DFT results

With hybrid DFT (HSE06), we obtain for BiHgF₅ (space group P3m1) a net magnetic moment of 0.00 μB per atom. Calculations on RbSnCl3 (space group Pnma) with r²SCAN+rVV10 yield a net magnetic moment of 0.00 μB per atom. With DFT (r2SCAN), we obtain for alpha-LiGaSiO₄ a net magnetic moment of 0.00 μB per atom. With r²SCAN+rVV10, we obtain for Cs₂KBi (space group P6₃/mmc) a net magnetic moment of 0.00 μB per atom.